monoclinic Sr4AcAsSe4 in #11 was studied in r2SCAN+rVV10, where its magnetic moment equals 0.00 μB/atom.